Simulation summary

* La2Rh4GaSb3 (space group P-4m2, #115): r²SCAN total m_s (with SOC) 0.57 μB per formula unit